DFT results

1. Sc3Ga (P63/mmc): HSE06 hybrid DFT density of electronic states g(E) within roughly 0.2 eV on either side of the Fermi level 1.265 states/eV per atom
2. Sc2Au4ZnGa(10-10) surface (R-3m), 6.6 Å film: r²SCAN+SOC density of electronic states g(E) within roughly 0.2 eV on either side of the Fermi level 0.502 states/eV per atom
3. Sc4IrCu2Al (R-3m), (10-10) surface, 5.3 Å film: HSE06 hybrid DFT density of electronic states g(E) within roughly 0.2 eV on either side of the Fermi level 0.635 states/eV per atom
4. ScFeSi(100) surface (I4/mmm), 3.8 Å film: r2SCAN meta-GGA density of electronic states g(E) within roughly 0.2 eV on either side of the Fermi level 0.705 states/eV per atom, spin polarisation near the Fermi level -11.10 %, highest spin moment of any atom 3.128 Bohr magnetons
5. Hf6PtP2(10-10) surface (P-62m), 19.0 Å film: WC density of electronic states g(E) within roughly 0.2 eV on either side of the Fermi level 0.781 states/eV per atom
6. CoSe2 (P-3m1), sheet, 2 layers: DFT-LDA density of electronic states g(E) within roughly 0.2 eV on either side of the Fermi level 0.704 states/eV per atom
7. Ti3W3Al2(10-10) surface (R32), 8.2 Å film: HSEsol density of electronic states g(E) within roughly 0.2 eV on either side of the Fermi level 0.594 states/eV per atom
8. ordered Hf0.5Ti0.5N (R-3m): r2SCAN meta-GGA density of electronic states g(E) within roughly 0.2 eV on either side of the Fermi level 0.392 states/eV per atom, mean magnitude of the group velocity on the Fermi surface 6.504 10⁵ m/s
9. YNi4Ga2Al (R-3m): HSE06 hybrid DFT density of electronic states g(E) within roughly 0.2 eV on either side of the Fermi level 0.328 states/eV per atom
10. TaNbMo2 (Cmm2), (100) surface, 9.5 Å film: HSE06 hybrid DFT density of electronic states g(E) within roughly 0.2 eV on either side of the Fermi level 0.763 states/eV per atom
11. Ta8Pt (Fmmm), (001) surface, 6.8 Å film: HSE06 hybrid DFT density of electronic states g(E) within roughly 0.2 eV on either side of the Fermi level 1.112 states/eV per atom
12. In2Sn5(100) surface (Immm), 8.5 Å film: HSE06 hybrid DFT (remark: doubtful) density of electronic states g(E) within roughly 0.2 eV on either side of the Fermi level 0.299 states/eV per atom